Calculated properties

compound  symmetry  case  functional  work function [eV]
tetragonal Ti2In3  P4/m, no. 83  (100) surface plane, d_slab = 10.1 Å  PBEsol  4.08
tetragonal Ag2Al  P4/nmm, no. 129  (100) surface plane, d_slab = 5.7 Å  r2SCAN+SOC  4.43
cubic VWCr2  Fm-3m, no. 225  (110) surface plane, d_slab = 6.2 Å  PBEsol  4.92
IrCo  R-3m  (0001) surface, 8.3 Å film  HSE06  5.58
Y7Pd2S2  -  (010) thin film, film thickness ~15 Å, plane indexed on the ordered lattice  PBEsol  3.74
Y3C2  P-3m1  (11-20) surface, 5.4 Å film  PBEsol  2.70
ZrTa8Nb2  -  (001) thin film, thickness: approx. 7 Å, indexing: ordered cell, substitution: Hf for outermost Ta  HSE06  3.59
ordered Ba0.5Sr0.5Au2  -  (100) thin film, approximately 7 Å in thickness, {11-20}-oriented with respect to the parent hexagonal axes  vdW-DF-C09  2.82